DFT results

[rev-vdW-DF2] clean Si(001)-2×1, band of the antisymmetric deformation of CH3 bonded to Si (2 modes per cell) at the reacting site after the step SiH3CH3(g) → SiH2CH3* + H* (at the two atoms of one dimer (bare Si and bare Si)), 2.4 nm² cell (remark: the product may have lower forms): intensity-weighted ⟨ν̃_harm⟩ = 1399 cm⁻¹
[optB88-vdW//rev-vdW-DF2] SiBr3CH3 adsorbed on W(110) (remark: the same calculation in rev-vdW-DF2 missed its lab check): ΔE_ads (negative for stable adsorption) = -0.95 eV, energy of formation from CH₄(g), SiH₄(g), HBr(g) and H₂(g) = -3.27 eV
[LAK on r2SCAN geometries] amorphous InGaZnO4, O atom (bonded to 2 In and 1 Ga at 1.84 to 2.12 Å), defect-free, quenched sample 8 (remark: such values missed their lab check; a learned potential made the glass): C_Q (e²qQ/h) of ¹⁷O = 4.98 MHz
[LC-ωPBE-D3(BJ)/SMD//B3LYP-D4] aqueous-phase attack of the OH⁻ ion that cleaves the Si–N bond of Si(NH₂)₃-NH₂ (a cluster representing silicon nitride), 3 additional explicit water molecules, 1 M etchant, associative mechanism (remark: this method missed its lab check; ωB97M-V's Si-N barriers are far below those from measured etch rates): overall free-energy barrier ΔG‡ (25 °C, largest climb from the reactants or any earlier minimum) = 77.3 kJ/mol, log₁₀(k_TST/s⁻¹) per bond (25 °C, [etchant] = 1 M) = -0.8
[harmonic transition-state theory on optB88-vdW//rev-vdW-DF2] hydrogen abstraction from N₂H₄* by acac*, yielding NH₂NH* and Hacac*, on Mo(111), Hacac: acetylacetone (enol), acac: acetylacetonate (remark: the same calculation in rev-vdW-DF2 missed its lab check on barriers): log10 of the forward rate coefficient in s⁻¹ per surface site at 200 °C, for unit coverages of the reactants = 7.4, log10 of the forward rate coefficient in s⁻¹ per surface site at 300 °C, for unit coverages of the reactants = 8.3, log10 of the forward rate coefficient in s⁻¹ per surface site at 400 °C, for unit coverages of the reactants = 9.0, common logarithm of the rate constant of the back reaction in s⁻¹ per site, at 300 °C and unit coverages = 7.7
[r2SCAN+rVV10] bare Co(0001), reaction Hf(NMe2)4 → Hf(NMe2)3* + NMe2* (Hf(NMe2)4 = tetrakis(dimethylamido)hafnium) at a full inhibitor layer of acetylacetone (enol) (bound by Hacac → C5H7O2* + ½ H2; 2.7 per nm²), less one molecule per cell,, 1.47 nm² cell (remark: an unconfirmed saddle; the inhibitors move aside, over an unknown barrier): Bader charge on the reacting Hf atom in the transition state = 2.44 e, Bader charge on the reacting N atom in the transition state = -1.12 e
[HSE06 (partly with r2SCAN force constants) + T-matrix and Boltzmann transport] c-AsB, point defect Ge_As, q = -1, n_def = 1 × 10²⁰ cm⁻³, no scattering by free carriers (remark: the same calculation in r2SCAN missed its lab check on dopants that give free carriers; the change in the bonds probably reaches beyond the atoms calculated): lattice thermal conductivity at 300 K with defect scattering from the mass difference only = 1540 W/(m K), LTC at 300 K with the defect modelled solely by changes in interatomic force constants = 806 W/(m K)
[a collision-limit estimate on PBE0-D3(BJ)] gas-phase reaction TiCl4 → TiCl3 + Cl (remark: not checked against measurements): upper-limit estimate of log10(k_∞ / s⁻¹) at T = 200 °C = -23.2, upper-limit estimate of log10(k_∞ / s⁻¹) at T = 300 °C = -16.1, upper-limit estimate of log10(k_∞ / s⁻¹) at T = 400 °C = -11.2
[r2SCAN with HSE06 band edges] 4H-CSi [P6₃mc, #186], point defect Na_C, site 2b, first shell 4 × Si at 1.88 Å on average, in the dopant's best-case growth limit, with Na at -0.14 eV and C at -0.59 eV versus their elemental reference phases (remark: not converged with the cell's size; an unsure finite-size correction; not checked against measurements): energy of formation for net charge +3 with the electron chemical potential at the VBM = 4.26 eV
[transition-state theory on PBEsol with r2SCAN+rVV10's prefactor] single Co adatom on one-layer WSe₂ (remark: the same calculation in r2SCAN+rVV10 missed its lab check on barriers; assumes that the spin changes freely along the path): Γ_hop per path in the easiest direction at 25 °C = 7.4e-11 s⁻¹, Γ_hop per path in the easiest direction at 100 °C = 4.1e-06 s⁻¹, Γ_hop per path in the easiest direction at 250 °C = 1.0 s⁻¹, Γ_hop per path in the easiest direction at 400 °C = 1000 s⁻¹
[r2SCAN+rVV10] tetragonal (P42/nmc) ZrO₂:Ba with Ba at a cation-site fraction of 6.25% and compensating V_O at an O-site fraction of 3.12%, polar-phase (111) in-plane lattice, ε_∥ = +2%, this phase in its lowest-energy epitaxial orientation, single quasirandom Zr₃₀Ba₂O₆₂ supercell (remark: not checked against measurements; the tetragonal cell is distorted, and is tetragonal only on average): mean electronic dielectric constant = 5.00
[TASK] extra H atom at an interstitial site near the amorphous HfO₂/amorphous InGaZn₄O₇ interface, amorphous InGaZn₄O₇ layer, 6.4 Å away from interface 2, bonded to 1 oxygen when the charge is +1 and to 1 gallium when it is -1 (remark: one site in one model; shallow levels aren't counted): stable charge state q for any E_F in the a-InGaZn₄O₇ gap = 1 e
[transition-state theory on r2SCAN+rVV10] Hf₂Si₂O₅N₂ (amorphous), reaction Hf-N + NH3 → Hf-NH2 + H-N of one molecule with one Hf-N bond, at one 2.06 Å Hf–N bond selected for a low transition-state energy, attacked Hf coordinated by 3 O and 2 N, leaving N by 4 Hf at 94°, 103° and 136° to that bond (remark: not checked against measurements; a learned potential made the glass; other bonds change too; the attacked bond doesn't fully break; no tunnelling or back reaction): log10 of the attempt frequency in s⁻¹ at 25 °C, including the zero-point energy factor = 15.3, log10 of the attempt frequency in s⁻¹ at 400 °C, including the zero-point energy factor = 13.9, log10 of the attempt frequency in s⁻¹ at 900 °C, including the zero-point energy factor = 13.6
[ωB97M-V//ωB97X-D3(BJ)] the gas-phase dissociation SnH2Cl → SnH2 + Cl (remark: not checked against measurements): bond dissociation energy at 0 K = 2.85 eV
[r2SCAN+rVV10] amorphous SiN:H containing 20 at.% hydrogen (modeled as Si₄₄N₆₂H₂₆), reaction Si-H + HF → Si-F + H2 of one molecule with one Si-H bond, at one 1.47 Å bond picked as typical, with the attacked Si bonded to H at 1.47, N at 1.72, N at 1.75 and N at 1.85 Å, and the leaving H to 1 Si, at the transition state (remark: the glass is a bond-switching model): imaginary frequency (rest of the glass fixed) = 707 cm⁻¹, separation between the Si under attack and the departing H = 1.63 Å, distance of the molecule's fluorine atom from the attacked silicon atom = 2.14 Å, separation of the migrating hydrogen from the molecule-derived fluorine = 1.14 Å, distance d between the departing hydrogen and the hydrogen being transferred = 1.01 Å
[DFT (r2SCAN)] amorphous In-Ga-Zn-O (In:Ga:Zn = 1:4:1), O atom (bonded to 2 In and 1 Ga; 2.97 Å from the defect) at interstitial H (charge +1; as a hydroxyl; nearest metals In at 2.5 Å, In at 2.7 Å, Ga at 3.0 Å, In at 3.2 Å and In at 3.3 Å) (remark: such values missed their lab check; a learned potential made the glass): C_Q (e²qQ/h) of ¹⁷O = 4.44 MHz, asymmetry parameter of the nuclear quadrupole interaction = 0.58